Calculated properties

| compound | symmetry | functional | remark | E_f [eV/atom] |
|---|---|---|---|---|
| Ga5Al3P5As3 | P3m1 | GAM | - | -0.2 |
| lithium silver gallium selenide (LiAgGa2Se4) | I-4 | DFT (PBEsol) | - | -0.7 |
| potassium lithium antimonide (KLi2Sb) | R3m | hybrid DFT (HSE06) | - | -0.6 |
| InBiO4 | P2/c | hybrid DFT (HSE06) | doubtful: it includes the strain energy of another functional's geometry | -1.1 |
| Al2Ga2GeSb2Te | C2 | MACE-MPA-0 (machine-learned potential) | - | -0.2 |
| Nb2Mo4IrGa intermetallic | Pm | DFT (r2SCAN) | - | -0.2 |
| In2Se5 | I4/m | DFT-LDA | - | -0.3 |
| Ca2PtAu intermetallic | P4/mmm | TM | - | -0.7 |
| PdPt7In4 intermetallic | P-1 | hybrid DFT (HSE06) | - | -0.6 |
| Ba3Hf2O7 | I4/mmm | DFT (PBEsol) | - | -3.3 |
| ordered Nb0.5Ta0.5Al3 | C2/m | DFT (r2SCAN) | - | -0.4 |
| Ti2AlSiGe | Imm2 | RPA@r2SCAN | - | -0.5 |